Computed values

r2SCAN+D3(BJ) run on Hf3Zr2VN6 [P3m1] finished: density of states within about 0.4 eV of the Fermi energy = 0.394 states/eV per atom
r²SCAN run on tetragonal Hf4CB [I41md] finished: density of states within about 0.4 eV of the Fermi energy = 0.630 states/eV per atom
r2SCAN-L run on ScAgZn4 [P63mc] finished: density of states within about 0.4 eV of the Fermi energy = 0.514 states/eV per atom
WC run on hexagonal AlCo3Sc2 [P63/mmc], on the lattice of Sc2Co3In finished: density of states within about 0.4 eV of the Fermi energy = 1.187 states/eV per atom, spin polarization around the Fermi energy = -45.14 %, highest spin moment of any atom = 1.164 μB
HSE run on monoclinic Zr6CN4O [C2], +1.5% biaxial strain in the (001) plane finished: density of states within about 0.4 eV of the Fermi energy = 0.243 states/eV per atom, strain energy = 8.003 meV per atom, half-trace of the in-plane stress tensor (compression negative) = 6.924 GPa
WC run on monoclinic InAg2SeS2 [Cc], +2% biaxial strain in the (001) plane (remark: doubtful: the average over energy may be far from the value at the Fermi level itself, and can even change the other way) finished: density of states within about 0.4 eV of the Fermi energy = 0.489 states/eV per atom
r²SCAN run on monoclinic Ga6Zn6Mn [C2/m] finished: density of states within about 0.4 eV of the Fermi energy = 0.350 states/eV per atom, spin polarization around the Fermi energy = -19.25 %, highest spin moment of any atom = 3.368 μB
vdW-DF-cx run on hexagonal Sc3As2Se [P63/mmc], +1.5% uniaxial strain along [0001] finished: density of states within about 0.4 eV of the Fermi energy = 0.334 states/eV per atom